DFT results

Within HSE06, Se$_{I}$ in RbI$_3$ in Pnma, orthorhombic (on the 4c site with fractional coordinates (0.13, 0.25, 0.54)) (remark: further charges may be stable) is found to have a (+/−) transition level above the valence band of 1.15 eV and a (+/−) transition level below the conduction band of 1.43 eV.
Within r²SCAN+rVV10, a random alloy of AgInTe1.8Se0.2 in I-42d is found to have an enthalpy of formation of -0.34 eV/atom.
Within r²SCAN with HSE06 band edges, interstitial H in Cu3VTe3S in R3m is found to have a (+/0) donor level above the valence band of 0.38 eV, a (+/0) donor level below the conduction band of 0.66 eV, a (0/−) acceptor level above the valence band of 0.62 eV and a (0/−) acceptor level below the conduction band of 0.42 eV.
ZrSe3 in Cmcm was studied in HSE06, where its calculated E$_g$ (1L) equals 1.30 eV.
the B2 NiSi (111) surface (half a layer of Ni termination above Si) was studied in r2SCAN, where its outward relaxation of surface Ni atoms relative to the slab center equals -0.66 Å.
the rock-salt TbSb (111) surface (half a layer of Sb termination above Tb) was studied in r²SCAN+rVV10, where its outward relaxation of surface Sb atoms relative to the slab center equals -0.03 Å.
Within r²SCAN+rVV10, the CaLa$_2$Se$_3$ (10-10) surface in P-3m1, trigonal (half a layer of CaSe termination above LaSe) is found to have a surface energy σ of 1.14 J/m^2.
V$_{P}$ in CoP$_2$ in P2$_1$/c, monoclinic (atomic position 4e: 0.34, 0.63, 0.13) was studied in r²SCAN with HSE06 band edges, where its (+/0) donor level above the valence band equals 0.50 eV, its (+/0) donor level below the conduction band equals 0.27 eV, its (0/−) acceptor level above the valence band equals 0.55 eV and its (0/−) acceptor level below the conduction band equals 0.21 eV.